compound	method	remark	log10 of the doping limit per cm³
GaAs:Be (N_Be = 10^19.15 cm⁻³, T_growth = 1000 °C, anion share = 0.7)	VASP (PBEsol with hybrid band edges)	in holes, at the solubility limit	20.36